α-cristobalite SiO₂(101) with a single-silanol density of 4.9 nm⁻², reaction Si-O-H* + SiH3(NiPr2) → Si-O-SiH3* + HNiPr2 (next cycle's ligand exchange; following O-H* + SiCl4 → O-SiCl3* + HCl and then O-SiCl3* + H2O → O-SiCl2(OH)* + HCl and then O-SiCl2(OH)* + H2O → O-SiCl(OH)2* + HCl and then O-SiCl(OH)2* + H2O → O-Si(OH)3* + HCl; the grafted Si is bonded to one O of the surface), 1.63 nm² cell by HSE06-D3(BJ)//r2SCAN+rVV10 → calculated thin-slab band gap with surface states for the starting surface 7.65 eV, highest occupied level of the slab relative to the vacuum level before the reaction -8.90 eV, vacuum-referenced LUMO level of the slab prior to the reaction -1.25 eV, calculated thin-slab band gap including surface states after the reaction and removal of any gaseous product 7.20 eV, highest occupied level of the slab relative to the vacuum level after the reaction and removal of any gaseous product -8.69 eV, position of the reacted slab's lowest empty electronic state relative to E_vac after release of any product gas -1.50 eV
monoclinic hafnium(IV) oxide, carbon incorporated on the oxygen sublattice paired with silicon incorporated on the hafnium sublattice, on the O site with 4 Hf neighbours at a mean 2.20 Å, net spin 0 μB at charge 0 and 1 μB at charge -1 by r²SCAN (remark: it has rearranged away from the named sites; one charge is never the lowest (negative U); a lower electronic state was found; from an extrapolated curve; such values missed their lab check) → relaxation energy in charge state -1, from the equilibrium geometry of charge state 0 2.71 eV